First-principles data

Task: estimate the r2SCAN on r2SCAN+rVV10 geometries result for an unsupported (001) nanosheet comprising 5 cationic layers of orthorhombic Pbcn-ZrO2 (indexed on a 5.0 × 5.6 × 5.2 Å cell, bare) (remark: not checked against measurements).
Answer: energy of the crystal that it was cut from relative to the bulk monoclinic (P21/c) phase 125.9 meV per cation